1. NH₂⁻ loss from MoO₂Cl(NH₂)⁻ to form MoO₂Cl in the gas phase: ωB97M-V//ωB97X-D3(BJ) (remark: not checked against measurements; a structure keeps a stray imaginary mode) 0 K dissociation energy 5.17 eV
2. gas-phase dissociation Zn(iPr)⁺ → Zn⁺ + iPr: ωB97M-V//ωB97X-D3(BJ) (remark: not checked against measurements) 0 K dissociation energy 2.93 eV
3. the gas-phase dissociation SiEtF2⁻ → SiF2⁻ + C2H5: ωB97M-V//ωB97X-D3(BJ) (remark: not checked against measurements) 0 K dissociation energy 2.98 eV
4. the gas-phase dissociation Ga(EtCp)Me⁺ → Ga(EtCp) + CH3⁺: ωB97M-V//ωB97X-D3(BJ) (remark: not checked against measurements) 0 K dissociation energy 4.85 eV
5. the gas-phase dissociation AsF3⁺ → AsF2⁺ + F: ωB97M-V//ωB97X-D3(BJ) (remark: not checked against measurements) 0 K dissociation energy 1.66 eV
6. fragmentation pathway [AlI₃]⁺ → AlI₂ + [I]⁺ (gas phase): ωB97M-V//ωB97X-D3(BJ) (remark: not checked against measurements) 0 K dissociation energy 4.24 eV
7. gas-phase dissociation SnMe3(CF3)⁺ → SnMe2(CF3) + CH3⁺: ωB97M-V//ωB97X-D3(BJ) (remark: not checked against measurements) 0 K dissociation energy 3.68 eV
8. the gas-phase dissociation InMe2(NH2)⁺ → InMe(NH2)⁺ + CH3: ωB97M-V//ωB97X-D3(BJ) (remark: not checked against measurements) 0 K dissociation energy 0.92 eV
9. gas-phase dissociation MoCl2(NCMe)⁺ (rearranged) → MoCl(NCMe) + Cl⁺, NCMe: acetonitrile: ωB97M-V//ωB97X-D3(BJ) (remark: not checked against measurements; a ground state's spin is unsure) 0 K dissociation energy 9.80 eV
10. reaction MoO₂FCl⁺(g) → MoOFCl⁺(g) + O(g): ωB97M-V//ωB97X-D3(BJ) (remark: not checked against measurements) 0 K dissociation energy 3.50 eV
11. gas-phase dissociation MoO2Cl(NEt2)⁺ → MoOCl(NEt2)⁺ + O: ωB97M-V//ωB97X-D3(BJ) (remark: not checked against measurements; the ion is at best metastable) 0 K dissociation energy 4.82 eV
12. the gas-phase dissociation SiFI2⁻ → SiFI + I⁻: ωB97M-V//ωB97X-D3(BJ) (remark: not checked against measurements) 0 K dissociation energy 1.50 eV
13. the gas-phase dissociation GeCl(OMe)⁻ → GeCl⁻ + OCH3: ωB97M-V//ωB97X-D3(BJ) (remark: not checked against measurements) 0 K dissociation energy 3.41 eV
14. fragmentation pathway [SiHFI₂]⁺ → SiHI₂ + [F]⁺ (gas phase): ωB97M-V//ωB97X-D3(BJ) (remark: not checked against measurements) 0 K dissociation energy 14.24 eV
15. the gas-phase dissociation Ru(allyl)I(CO)2⁺ → RuI(CO)2 + allyl⁺: ωB97M-V//ωB97X-D3(BJ) (remark: not checked against measurements) 0 K dissociation energy 2.62 eV
16. the gas-phase dissociation TaOBr2⁺ → TaOBr⁺ + Br: ωB97M-V//ωB97X-D3(BJ) (remark: not checked against measurements) 0 K dissociation energy 3.82 eV